Computed values

r2SCAN meta-GGA run on (100)-oriented Ba3CaO4 surface (Amm2), Ba2O2 termination above BaCaO2, from the bulk band edges finished: electron affinity = -0.08 eV
r2SCAN+U run on Fe7(PO4)6 (P-1), (01-1) surface, ending in O (out of FeO) over half a plane of O, Fe (out of FeO) and PO2 finished: surface energy = 0.85 J/m²